DFT results

optB88-vdW predicts that GaAl<sub>7</sub>As<sub>4</sub>Sb<sub>4</sub> (Cm) (+3% biaxial strain in the (100) plane, other dimensions held) has a CBM effective mass of 0.08 m₀. GLLB-SC predicts that an atomically thin sheet of W<sub>2</sub>Mo<sub>2</sub>Se<sub>3</sub>STe<sub>4</sub> has a CBM effective mass of 0.47 m₀. PBE gives SnSi<sub>3</sub>O<sub>8</sub> (C2) a CBM effective mass of 0.79 m₀. SCAN predicts that Ga<sub>3</sub>AlAs<sub>4</sub> (Pm) has a CBM effective mass of 0.05 m₀.